monoclinic ordered Ba0.5Sr0.5AuAs0.25P0.75 (space group No. 5) | hybrid DFT (HSE06) | formation energy per atom -0.88 eV atom⁻¹
Ga4PBiSb2 (space group P-42m) | DFT (r2SCAN) | formation energy per atom -0.18 eV atom⁻¹
rhombohedral Fe2RuB3 (space group No. 155) | DFT-PBEsol | formation energy per atom -0.26 eV atom⁻¹
monoclinic Cd3S2Se (space group No. 9) | hybrid DFT (HSE06) | formation energy per atom -0.75 eV atom⁻¹
trigonal GaAl2N2P (space group No. 156) | DFT (LDA) (remark: doubtful: it includes the strain energy of another functional's geometry) | formation energy per atom -0.79 eV atom⁻¹
rhombohedral ordered Cs0.8K0.2H (space group No. 166) | hybrid DFT (HSE06) | formation energy per atom -0.18 eV atom⁻¹
β-RbCuC2 | PET-OMat-S (machine-learned potential) | formation energy per atom 0.22 eV atom⁻¹
Pd5Al6 (space group C2/m) | hybrid DFT (HSE06) (remark: doubtful: it includes the strain energy of another functional's geometry) | formation energy per atom -0.97 eV atom⁻¹
Al7As5Sb2 (space group Imm2) | DFT-PBEsol | formation energy per atom -0.32 eV atom⁻¹
orthorhombic MoRu3Al2 (space group No. 65) | DFT-PBEsol | formation energy per atom -0.48 eV atom⁻¹
tetragonal Hf4Se (space group No. 122) | hybrid DFT (HSE06) (remark: doubtful: it includes the strain energy of another functional's geometry) | formation energy per atom -0.49 eV atom⁻¹
monoclinic ordered Cs1.5K0.5ScInO4 (space group No. 12) | DFT-PBEsol | formation energy per atom -2.10 eV atom⁻¹
monoclinic La3Pt3InGaSn (space group No. 6) | r2SCAN+SOC | formation energy per atom -1.11 eV atom⁻¹
trigonal V2W6CN7 (space group No. 156) | optB86b-vdW (remark: doubtful: it includes the strain energy of another functional's geometry) | formation energy per atom -0.61 eV atom⁻¹
tetragonal Ti4RhAg (space group No. 123) | vdW-DF3-opt2 (remark: doubtful: it includes the strain energy of another functional's geometry) | formation energy per atom -0.35 eV atom⁻¹
triclinic LiMgRh2Zn2 (space group No. 1) | PET-MAD-S 1.6 (machine-learned potential) | formation energy per atom -0.38 eV atom⁻¹